DFT results

Q: What does HSE give for Sn incorporated on the P sublattice (SnP) in zinc-blende gallium monophosphide (space group F-43m) (charge +1, spin 1, about C3v symmetry, nucleus: P with 4 Ga at 2.35 to 2.36 Å, 7.72 Å from the atom with the most spin, mean of 6 alike) (remark: the ground state is unsure; the isotropic part lacks core polarization)?
A: The ³¹P A-tensor principal component of least magnitude is 1.87 MHz, the middle principal phosphorus-31 HFC value by magnitude is 2.14 MHz and the strongest principal phosphorus-31 hyperfine coupling is 15.6 MHz.